HSE06 hybrid DFT run on Ti3V (Cmcm) finished: DOS near E_F (about ±0.2 eV) = 0.685 states/eV per atom
r2SCAN meta-GGA run on Ba₅InSi₂ (Fmmm, no. 69), Cd on the In site (CdIn), 1 out of 4 finished: DOS near E_F (about ±0.4 eV) = 0.806 states/eV per atom
PET-OMat-S (machine-learned potential) run on NbPd2Al3 (P4/mmm) finished: elastic modulus C44 = 87.72 GPa, Poisson's ratio (Voigt–Reuss–Hill average) = 0.322, aggregate compressional wave velocity V_P = 5.666 km/s, polycrystalline transverse sound velocity = 2.905 km/s, Debye temperature from elastic wave velocities = 390.1 K
r2SCAN meta-GGA run on (110)-oriented Ta₃Mn surface (P4/mmm, no. 123), 4.4 Å thin film finished: vacuum work function = 4.5 eV
HSE06 hybrid DFT run on NiAg₄Al₅ (Pm, no. 6), Si on the Al site (SiAl) (site 1 of 5), 1 out of 20 finished: DOS near E_F (about ±0.4 eV) = 0.220 states/eV per atom
vdW-DF2 run on (001)-oriented Sn₃Se₄ surface (C2/m, no. 12), 18.6 Å thin film finished: DOS near E_F (about ±0.2 eV) = 0.446 states/eV per atom
r²SCAN+SOC run on YSi₃ (I4/mmm, no. 139), Ti on the Y site (TiY) (17-fold site), 1 out of 8 finished: DOS near E_F (about ±0.4 eV) = 0.384 states/eV per atom
PET-OMat-S (machine-learned potential) run on B₅N₃As₂ (Cm, no. 8), Te on the As site (TeAs) (site 1 of 2), 1 out of 6 finished: energy of substitution = 3.5 eV
vdW-DF-cx run on RuIrCuAl (P4mm, no. 99), Ag on the Cu site (AgCu), 1 out of 8 (remark: doubtful: it includes the strain energy of another functional's geometry) finished: energy of substitution = 0.8 eV
PET-OMat-S (machine-learned potential) run on (001)-oriented Ti₂Ga surface (Cmcm, no. 63), 4.5 Å thin film finished: surface formation energy = 1.6 J m⁻²
mBEEF run on SnGeIn₄Se₈ (R3m, no. 160) finished: DOS near E_F (about ±0.4 eV) = 0.223 states/eV per atom
SG4 run on Mo₆PtNi (P4/mmm, no. 123) finished: DOS near E_F (about ±0.4 eV) = 0.899 states/eV per atom
HISS run on Mo₂IrRh (Pmm2, no. 25), neutral Mo-site vacancy (VMo) (site 2 of 2), 32-site supercell finished: DOS near E_F (about ±0.4 eV) = 0.623 states/eV per atom
r²SCAN+rVV10 run on K₃TaSe₂Po₂ (Fmm2, no. 42), Hf on the Ta site (HfTa), 1 out of 4 (remark: doubtful: it includes the strain energy of another functional's geometry) finished: energy of substitution = -0.5 eV
HSEsol run on (10-10)-oriented Y₂MnGa₃ surface (P6₃/mmc, no. 194), 14.3 Å thin film finished: vacuum work function = 3.1 eV
r2SCAN meta-GGA run on (10-11)-oriented Y₄RuIr₂ surface (R-3m, no. 166), 8.1 Å thin film finished: DOS near E_F (about ±0.2 eV) = 0.573 states/eV per atom
DFT (PBEsol) run on CuGeO3, Cr substituting for Cu in a sheet, 1 in 6 (remark: doubtful) finished: vacuum work function = 5.8 eV
r2SCAN meta-GGA run on Sn₂Ge₃ (Cm, no. 8), neutral interstitial O atom (Oᵢ), 30-site supercell finished: DOS near E_F (about ±0.4 eV) = 0.071 states/eV per atom
DFT-LDA run on MgCu2SnSe4 (P-42m), I substituting for Se, 1 in 16 (remark: doubtful: it includes the strain energy of another functional's geometry) finished: energy of substitution = 0.2 eV
r²SCAN+D4 run on InAl₂P₂As (I-4m2, no. 119) (remark: doubtful) finished: conduction-band effective mass = 0.33 m_0
OFR2 run on ZrV₇C₄S₄ (P-3m1, no. 164), intermediate defect pair (remark: doubtful: it includes the strain energy of another functional's geometry) finished: energy change ΔE on forming the pair from isolated defects = 0.319 eV
DFT (PBEsol) run on Ga₅AlP₂As₄ (Pmm2, no. 25), neutral P-site vacancy (VP) (site 1 of 2), relative to the pure elements, supercell of 24 atoms finished: ΔE_f = 2.9 eV
DFT-LDA run on IrRh₅Pt₄ (P4/mmm, no. 123), Ag on the Rh site (AgRh) (site 2 of 3), Ag doping level: 20% finished: DOS near E_F (about ±0.4 eV) = 1.323 states/eV per atom
HSE06 hybrid DFT run on V5Se4 (I4/m), Pt substituting for V (12-fold site), 1 in 15 (remark: doubtful: a missing or small moment may come from starting with too little spin, or none) finished: DOS near E_F (about ±0.4 eV) = 0.439 states/eV per atom
r2SCAN meta-GGA run on Y₂Pt₂Pd₄B (I4/mmm, no. 139), neutral Pd-site vacancy (VPd), 36-site supercell finished: DOS near E_F (about ±0.4 eV) = 0.324 states/eV per atom
r2SCAN meta-GGA run on Sc5SbTe4 (I4/m), S substituting for Te, 1 in 12 finished: unit-cell edge length a = 9.242 Å, c = 5.861 Å, mean dopant–neighbour distance over the 6 closest atoms = 2.529 Å, relative change in volume per atom = -1.943 %
r2SCAN meta-GGA run on Sr2TaNb4O9 (P4/mmm) finished: DOS near E_F (about ±0.4 eV) = 0.182 states/eV per atom
DFT (PBEsol) run on (001)-oriented NbFeGe surface (Pnma, no. 62), 10.5 Å thin film (remark: doubtful) finished: calculated E_g = 0.0 eV
HSE06 hybrid DFT run on SnAs (tin monoarsenide), (100) film, ~8 Å thick, outermost Sn replaced by Ga finished: calculated E_g = 0.0 eV
HSE06 hybrid DFT run on MgLa2Zn (Fm-3m), (110) surface, 5.4 Å film finished: calculated E_g = 0.0 eV
DFT-LDA run on Y5SbSe4 (C2/m), P substituting for Se (site 2 of 2), 1 in 20 (remark: doubtful: it includes the strain energy of another functional's geometry) finished: energy of substitution = -0.1 eV
r²SCAN+SOC run on Hf₄NbC₂N₃ (Cm, no. 8) finished: DOS near E_F (about ±0.4 eV) = 0.268 states/eV per atom